DFT results

When Fe₃Co₂ (I4/mmm) is calculated with r2SCAN meta-GGA, the magnetization M is 2.47 μ_B/atom.

When the W₅N₆(112̄3) surface (P6₃/mcm) is calculated with r2SCAN meta-GGA, the E_vac − EF is 4.21 eV.

When interstitial S in CaFeO2 (P-421m) is calculated with r2SCAN+U (remark: with one O atom pushed out of its site), the volume change on inserting one S atom is 28.2 Å^3.

When MgInGaTe₄ (I4̄) is calculated with r2SCAN+rVV10, the calculated band gap is 1.73 eV.

We ran HSE06 hybrid DFT on As₄Se₃ (Pnma) and found that its calculated band gap is 2.03 eV.

We ran r2SCAN+rVV10 on ZnInAlSe₄ (I4̄) and found that its enthalpy of formation is -0.86 eV per atom.

We ran r2SCAN meta-GGA on Sr₃Al₂O₆ (R32) and found that its D_calc is 4.03 g/cm^3, its energy above the convex hull of competing phases is 28 meV atom⁻¹ and its cohesive energy is 5.88 eV per atom.

We ran r2SCAN meta-GGA on Ba₄Sn₁₁IrO₁₆ (P1) (remark: the magnetic order is undecided) and found that its maximum local magnetic moment is 0.47 μB, its net magnetization is 0.02 T and its lowest energy among non-FM spin configurations, referenced to FM is 0.0 meV per magnetic atom.